Computed values

When a neutral P interstitial in RhPO5 (C2/c) (28-atom cell) is calculated with HISS, the M_tot per cell is 1 μ_B and the maximum spin magnetic moment on a single atom is 0.908 μ_B.
We ran DFT (r2SCAN) on the neutral sulfur vacancy (V_S) in Sn2Mn3S2 (R-3m, #166) (cell size N_atoms = 28) (remark: doubtful: the moment doesn't fit the electron count, so bands are partly filled on this k-mesh) and found that its M_tot per cell is 27.38 μ_B and its maximum spin magnetic moment on a single atom is 2.854 μ_B.